Simulation summary

- orthorhombic RuB$_{2}$, +1% uniaxial strain along [001]: DFT-r2SCAN largest Ru–ligand distance in the first coordination shell 2.295 Å, mean ε$_{trans}$ -0.196 %
- RuIr$_{5}$ [C2/m], -3.6% uniaxial strain along [001]: DFT-r2SCAN largest Ru–ligand distance in the first coordination shell 2.750 Å, mean ε$_{trans}$ 0.876 %
- RuPtS$_{4}$ [Cmmm], at 3 GPa: DFT-PBEsol largest Ru–ligand distance in the first coordination shell 2.318 Å, volumetric strain -1.982 %
- Ti$_{2}$Ta$_{2}$Ru$_{5}$Al [Amm2], -1% uniaxial strain along [001]: DFT-r2SCAN largest Ru–ligand distance in the first coordination shell 3.112 Å, mean ε$_{trans}$ 0.310 %
- RuNiSnSi [Pmn2$_{1}$], +2.4% biaxial strain in the (100) plane: DFT-PBE largest Ru–ligand distance in the first coordination shell 2.419 Å, out-of-plane strain ε$_{⊥}$ for the (100) orientation -3.031 %
- RuNiCu [Fmm2], at 10 GPa: DFT-PBE largest Ru–ligand distance in the first coordination shell 3.057 Å, volumetric strain -4.442 %
- Ru2AsS [Pmm2]: DFT (LDA) largest Ru–ligand distance in the first coordination shell 2.934 Å
- RuCo$_{2}$NiSi$_{8}$ [Cm], at 8 GPa: DFT-r2SCAN largest Ru–ligand distance in the first coordination shell 2.404 Å, volumetric strain -3.753 %
- Mo$_{2}$RuCuAl$_{8}$ [Pmm2]: DFT-r2SCAN largest Ru–ligand distance in the first coordination shell 2.781 Å
- RuNbO$_{4}$ [Cmmm], +1.2% uniaxial strain along [010]: DFT-PBEsol largest Ru–ligand distance in the first coordination shell 2.028 Å, mean ε$_{trans}$ -0.191 %
- marcasite-type RuP2 [Pnnm], +3% biaxial strain in the (100) plane: DFT-PBEsol largest Ru–ligand distance in the first coordination shell 2.383 Å, out-of-plane strain ε$_{⊥}$ for the (100) orientation -1.897 %